First-principles data

Ir$_2$Co$_3$ (space group I4/mmm), (110) facet, slab thickness = 7.5 Å by GAM (remark: doubtful: it includes the strain energy of another functional's geometry) -> surface energy 2.71 J/m²
Sr$_2$Cu$_3$O$_5$ (space group Cmmm), (100) facet, slab thickness = 7.8 Å by HSE06 (remark: doubtful: it includes the strain energy of another functional's geometry) -> surface energy 0.84 J/m²